Simulation summary

Compound	Space group	System	Functional	Remark	Result
Y3C2	P-3m1	-	r²SCAN	-	r2SCAN electron-phonon resistivity at 300 K in the lowest-resistivity direction, including any SOC correction 29.54 μΩ-cm
AlHf$_3$N$_2$	P6$_3$/mmc, No. 194	spin-orbit: if heavy	Ziman's formula (on r2SCAN's electron-phonon coupling, with PBEsol's spin-orbit correction)	-	phonon-limited TCR at 300 K (r2SCAN, including any SOC correction) 0.406 % per K
Mg$_4$Sn$_2$Sr	P4$_2$/mnm, No. 136	-	r²SCAN	-	formation energy from the elements -0.38 eV per atom
AlHf$_2$N MAX phase	-	compare: mixture	RPBE against the same mixture relaxed again	-	E$_{RPBE}$(compound) − E$_{RPBE}$(competing-phase mixture) 9 meV per atom
Co2ZnGe	Fm-3m	(110) surface	r²SCAN	-	WF 4.84 eV
ordered Sn$_{0.2}$Ge$_{0.8}$Te$_{0.8}$Se$_{0.2}$	R3m, No. 160	-	r2SCAN+rVV10	-	maximum directional lattice thermal conductivity at 300 K from the Boltzmann transport equation with r2SCAN 2.95 W/m·K
Ni$_3$RhZn$_4$	Pmmm, No. 47	-	r²SCAN	-	shear elastic modulus 72 GPa; Young modulus 190 GPa
CdIn4I6	P4/mnc	(314) surface	r²SCAN	perhaps lowered by a distortion	specific surface energy 0.11 J/m2